Computed values

Q: What does GGA-PBE give for Hf<sub>2</sub>GeSi<sub>3</sub>N<sub>8</sub> in Pm, no. 6?
A: The mean bond length at the Hf site for 4-fold coordination is 2.048 angstrom.